| Compound | Symmetry | System | Functional | Remark | Result | expt. |
|---|---|---|---|---|---|---|
| sederholmite (nickel selenide) | - | - | r²SCAN+rVV10 | - | calculated electronic band gap 0.00 eV | - |
| AgAlTe2 (silver aluminum telluride) | I-42d | - | r²SCAN | - | formation energy per atom -0.44 eV atom⁻¹ | - |
| ZnSnSb2 (zinc tin antimonide) | I-42d | - | r²SCAN | - | calculated electronic band gap 0.16 eV | band gap = 0.4 eV (chalcopyrite) |
| WMoSe4 | P-6m2 | - | r²SCAN+rVV10 | - | volume 20.7 Å^3/atom | - |
| CuPt-ordered InAlP2 | - | - | GFN1-xTB (tight binding) | - | volume 23.8 Å^3/atom | - |
| SnGeSeS | Pm | superlattice with a 1 + 1 repeat | PBE | - | volume 24.3 Å^3/atom | - |
| TaNbW2Mo2 | Aem2 | superlattice with a 2 + 2 repeat | r²SCAN+rVV10 | - | calculated electronic band gap 0.00 eV | - |
| In2Te3 (indium(III) telluride) | - | ultrathin sheet, bilayer, 0° twist, Te atop Te | r²SCAN+D3(BJ) | - | calculated electronic band gap 0.00 eV | - |
| InGa2AlAs2P2 | Pm | 3 + 3 superlattice | PBE | - | electron band mass 0.09 m_e | - |
| HfSnGeSiO8 | Cmmm | 2 + 2 superlattice | MACE-MPA-0 (machine-learned potential) | - | formation energy per atom -2.42 eV atom⁻¹ | - |
| In2Al2SbAsP2 | Pmm2 | superlattice with a 1 + 1 repeat | RPBE | doubtful | orientationally averaged effective hole mass (harmonic average) 0.382 m_e | - |
| Pb2SSe | P3m1 | - | PBEsol | - | formation energy per atom -0.48 eV atom⁻¹ | - |
| HfTiCN | P3m1 | superlattice with a 3 + 3 repeat | LDA | - | crystallographic density D_x 9.936 g/cm³; average nearest-neighbor distance 2.161 angstrom; lattice constant a 3.064 angstrom; c 15.56 angstrom; average distance between N and its 6 nearest neighbours 2.204 angstrom; average distance between C and its 6 nearest neighbours 2.185 angstrom | - |
| MgCdZn2O4 | Pm | 1 + 1 superlattice | PBEsol | - | calculated electronic band gap 0.68 eV | - |
| Cd3HgS2Te2 | P3m1 | - | PBEsol | - | formation energy per atom -0.37 eV atom⁻¹ | - |
| InGaSe2 | - | sheet, two layers, turned 180°, Se over In | LDA | doubtful | VBM depth below vacuum 5.92 eV | - |